Relaxed structures from a DFT study of the reaction CO2* → CO* + O* on Ru/Si-terminated CsCl-type RuSi(110) precovered with 6.2 CO per nm²

They can include metastable forms and reference structures, such as a clean host or a free molecule. Learned potentials proposed many of the starting structures, and made any amorphous part.

A slab (C6O6Ru32Si32), relaxed in rev-vdW-DF2 with the first 32 atoms held:
76
Lattice="10.1525 0 0 -3.3842 9.5719 0 0 0 22.5" pbc="T T F"
Ru 0.846 1.196 6
Si 3.384 1.196 6
Ru 5.922 1.196 6
Si 8.46 1.196 6
Si 0 3.59 6
Ru 2.538 3.59 6
Si 5.076 3.59 6
Ru 7.614 3.59 6
Ru -0.846 5.982 6
Si 1.692 5.982 6
Ru 4.23 5.982 6
Si 6.768 5.982 6
Si -1.692 8.375 6
Ru 0.846 8.375 6
Si 3.384 8.375 6
Ru 5.922 8.375 6
Si 0 0 8.072
Ru 2.538 0 8.072
Si 5.076 0 8.072
Ru 7.614 0 8.072
Ru -0.846 2.393 8.072
Si 1.692 2.393 8.072
Ru 4.23 2.393 8.072
Si 6.768 2.393 8.072
Si -1.692 4.786 8.072
Ru 0.846 4.786 8.072
Si 3.384 4.786 8.072
Ru 5.922 4.786 8.072
Ru -2.538 7.179 8.072
Si 0 7.179 8.072
Ru 2.538 7.179 8.072
Si 5.076 7.179 8.072
Ru 7.662 3.557 10.118
Ru -0.772 5.932 10.135
Ru 4.156 6.033 10.135
Si 6.769 5.983 10.133
Ru 5.875 8.409 10.118
Ru 0.851 1.194 10.174
Si 3.384 1.197 10.162
Ru 5.917 1.2 10.175
Si 8.46 1.197 10.159
Si 0.006 3.584 10.167
Ru 2.569 3.573 10.167
Si 5.102 3.621 10.159
Si 1.692 5.983 10.157
Si -1.717 8.346 10.159
Ru 0.816 8.393 10.167
Si 3.378 8.382 10.167
Ru 5.914 4.844 12.074
Ru 7.624 7.124 12.074
Si 5.039 0.001 12.197
Si 1.73 2.395 12.196
Si 6.782 2.48 12.198
Si 3.429 4.8 12.199
Si -0.044 7.167 12.199
Si 6.755 9.488 12.197
Ru 2.475 0.016 12.348
Ru 4.294 2.38 12.348
Ru 9.267 2.419 12.303
Ru 0.911 4.739 12.316
Si 8.412 4.788 12.315
Ru 2.473 7.228 12.316
Si 5.127 7.18 12.316
Ru 4.271 9.547 12.303
C 7.375 0.206 14.177
C -0.602 2.199 14.177
C 4.277 2.55 14.236
C 0.769 4.827 14.213
C 2.617 7.151 14.214
C -0.901 9.421 14.236
O 7.189 0.367 15.304
O -0.411 2.046 15.305
O 4.272 2.659 15.385
O 0.669 4.885 15.361
O 2.718 7.104 15.362
O -0.903 9.316 15.386
